DFT results

| crystal | space group | case | method | magnetic moment [Bohr magnetons per atom] |
|---|---|---|---|---|
| CsMn2B2 | I4/mmm | on the lattice of CsMn2P2 | BLYP | 0.7 |